- V2In3 in C2/m: GGA-PBEsol formation energy 0.14 eV/atom
- rocksalt NbC in Fm-3m: GGA-PBEsol lattice constant a 4.450 Å, density 7.909 g/cm³, mean distance to the nearest neighbour 2.225 Å, shortest distance from Nb to its first shell of neighbours 2.225 Å, longest distance from Nb to its first shell of neighbours 2.225 Å [measured: a = 4.47 Å (face centered cubic), density = 7.82 g/cm³ (cubic, theoretical (fully dense))]
- S in Cmcm, at 2 GPa: DFT-LDA theoretical smallest direct gap 1.079 eV
- ordered GeS1.5Se0.5 in Pm: r²SCAN hole mass (harmonic mean over directions) 0.504 m_e
- Ti3Ni2Ga in P4/mmm: HSE density of states within about 0.2 eV of the Fermi level 0.648 states/eV per atom
- hexagonal La2O3 in P-3m1, -3% uniaxial strain along [11-20]: HSE theoretical band gap 5.23 eV [measured: unstrained La2O3 (P-3m1): band gap = 6.0 eV]
- LiCo2GaO4 in I-42m: WC magnetic moment 0.00 μB/atom
- VO4 in C2/c: evGW@r2SCAN theoretical smallest direct gap 3.620 eV
- Zr4As3PTe2Se2 in P1: MACE-MPA-0 (machine-learned potential) formation energy -0.94 eV/atom
- HfTi3N4Br4 in Pm: HSE06+D3(BJ) theoretical band gap 1.61 eV
- Sn2Ge3C in P3m1, +2.4% biaxial strain in the (10-10) plane, other dimensions held: GGA-PBEsol density of states within about 0.2 eV of the Fermi level 0.121 states/eV per atom, energy relative to the unstrained cell 13.09 meV/atom, mean in-plane stress, positive in tension 3.668 GPa
- TaVMoRu in P4mm, +1% biaxial strain in the (100) plane: GGA-PBEsol lowest optical phonon at the zone centre (negative if imaginary) 120.1 cm⁻¹
- HfRuN in P4/nmm: GGA-PBEsol formation energy -1.09 eV/atom
- Zr3B4 in Immm: HSE formation energy -0.91 eV/atom
- CdSb2 in I4122: r²SCAN (remark: without LO-TO splitting) highest zone-center phonon 177 cm-1
- MgHg2Zn2Te5 in I-4m2: r²SCAN formation energy -0.50 eV/atom
- BaAg2Te2 in I4/mmm: DFT-LDA volume 26.8 Å³/atom
- Ni4In5Sn3 in P-43m: DFT-LDA (remark: doubtful) energy of mixing from NiSn2 and NiIn2 in the Fm-3m structure -21.24 meV/atom
- ScWO4 in Cmmm: TPSS density of states within about 0.2 eV of the Fermi level 0.348 states/eV per atom
- Al2B5N6P in R3m: r²SCAN formation energy -0.84 eV/atom
- In7As2P5 in R3m: HSE theoretical band gap 0.94 eV
- ZrMoSe4 in P-6m2: r2SCAN+rVV10 (remark: without LO-TO splitting) highest zone-center phonon 323 cm-1
- PbMgS2 in C2/m: rVV10 (remark: doubtful: it relaxed to a cell whose proportions differ from the given one's by over 8%) electron effective mass 0.32 m_e
- ScCdNi4 in F-43m, +2% uniaxial strain along [001], other dimensions held: r²SCAN (remark: without LO-TO splitting) highest zone-center phonon 329 cm-1